Computed values

Compound & Symmetry & Case & Method & Remark & Lowest resonant phonon-scattering frequency, sharp or broad, from the scattering phase shifts [THz] \\
\hline
zinc-blende SiC & - & Pt$_{C}$, q = +2 & PBEsol (partly with r²SCAN force constants) + T-matrix & not checked against measurements; the defect's scattering is probably a little low; a charged defect's resonance can depend on the cell's size; from a small supercell, whose images affect the defect strongly & 2.5 \\
rutile SnO$_2$ & P4$_2$/mnm & Zr$_{Sn}$, uncharged & r²SCAN + T-matrix & not checked against measurements & 2.9 \\